First-principles data

Hf3Zn2In (space group P4/mmm), (101) surface, 11.7 Å film; HSEsol; DOS within ~0.2 eV of EF: 0.754 states/eV per atom
Co2Pt6Ni (space group Fmmm, No. 69), (010) surface plane, 11.2 Å slab; r2SCAN; DOS within ~0.2 eV of EF: 0.847 states/eV per atom; spin polarization P close to the Fermi level: -50.47 %; max. atomic spin moment ms: 2.252 Bohr magnetons
RuNiSi, (001) film, slab thickness of about 10 Å, indexed in the ordered cell, Ni atoms nearest the surface replaced with Ir; mBEEF; DOS within ~0.2 eV of EF: 0.832 states/eV per atom
Fe5Pt4Pd (space group P2/m, No. 10), (110) surface plane, 9.2 Å slab; PBEsol; DOS within ~0.2 eV of EF: 0.950 states/eV per atom; spin polarization P close to the Fermi level: -49.56 %; max. atomic spin moment ms: 3.131 Bohr magnetons
Sc2Hf3N4 (space group P-3m1, No. 164), (10-10) surface plane, 11.0 Å slab; r2SCAN; DOS within ~0.2 eV of EF: 0.410 states/eV per atom
Y2ScCu3 (space group P4/mmm, No. 123), (110) surface plane, 9.5 Å slab; PBEsol; DOS within ~0.2 eV of EF: 0.880 states/eV per atom
Pu2Pt2In (space group P4/mbm, No. 127), (100) surface plane, 3.8 Å slab; PBEsol (remark: not the ground state); DOS within ~0.2 eV of EF: 4.194 states/eV per atom; spin polarization P close to the Fermi level: 91.17 %
Cr2As (space group P4/nmm, No. 129), (100) surface plane, 7.0 Å slab; LDA; DOS within ~0.2 eV of EF: 1.100 states/eV per atom; spin polarization P close to the Fermi level: 6.90 %; max. atomic spin moment ms: 2.935 Bohr magnetons
Ag6Cu (space group R-3), (11-20) surface, 3.7 Å film; PBEsol; DOS within ~0.2 eV of EF: 0.297 states/eV per atom
La2CrGa6 (space group Fm-3m), (110) surface, 9.4 Å film; PBEsol (remark: not the ground state); DOS within ~0.2 eV of EF: 0.608 states/eV per atom; spin polarization P close to the Fermi level: 5.61 %; max. atomic spin moment ms: 3.260 Bohr magnetons
CaNi4Ge6 (space group I-42m, No. 121), (100) surface plane, 9.4 Å slab; HSE06; DOS within ~0.2 eV of EF: 0.356 states/eV per atom
Ta6VFe (space group I4/mmm), (100) surface, 4.5 Å film; r2SCAN; DOS within ~0.2 eV of EF: 1.397 states/eV per atom
scandium sesquitelluride (Sc2Te3) (space group C2/m, No. 12); r2SCAN+SOC; DOS within ~0.2 eV of EF: 0.046 states/eV per atom
Ni3Fe (space group R-3m, No. 166), (11-20) surface plane, 3.7 Å slab; PBEsol; DOS within ~0.2 eV of EF: 1.345 states/eV per atom; spin polarization P close to the Fermi level: -74.80 %; max. atomic spin moment ms: 2.929 Bohr magnetons
NbPd2 (space group I4/mmm, No. 139), (110) surface plane, 7.1 Å slab; r2SCAN; DOS within ~0.2 eV of EF: 0.751 states/eV per atom
Ba3Ti2O6 (space group I4/mmm, No. 139), (101) surface plane, 3.9 Å slab; PBEsol; DOS within ~0.2 eV of EF: 1.006 states/eV per atom
Sc3Ir2Ni (space group P4/mmm), (101) surface, 6.0 Å film; r2SCAN; DOS within ~0.2 eV of EF: 0.537 states/eV per atom
Sc2Co2Zn (space group Immm, No. 71), (100) surface plane, 5.9 Å slab; vdW-DF2; DOS within ~0.2 eV of EF: 0.876 states/eV per atom
BaLa3 (space group P4/mmm, No. 123); r2SCAN+SOC; DOS within ~0.2 eV of EF: 1.547 states/eV per atom; mean carrier speed at the Fermi energy: 2.863 10⁵ m/s
Ag2CuSnSe4 (space group I-42m, No. 121), (100) surface plane, 14.2 Å slab; LDA; DOS within ~0.2 eV of EF: 0.502 states/eV per atom
Ti2RhN (space group R-3m, No. 166), (11-20) surface plane, 7.3 Å slab; PBEsol; DOS within ~0.2 eV of EF: 0.864 states/eV per atom
Sc2PtSn (space group P4/mmm, No. 123), (110) surface plane, 4.6 Å slab; optPBE-vdW; DOS within ~0.2 eV of EF: 0.909 states/eV per atom
Mg4In4Sn (space group I4/mmm, No. 139), (001) surface plane, 6.6 Å slab; PBEsol+D3(BJ) (remark: doubtful); DOS within ~0.2 eV of EF: 0.522 states/eV per atom
Mo2Ru3Ni (space group P-6m2, No. 187), (11-20) surface plane, 4.1 Å slab; LDA; DOS within ~0.2 eV of EF: 1.179 states/eV per atom; max. atomic spin moment ms: 0.002 Bohr magnetons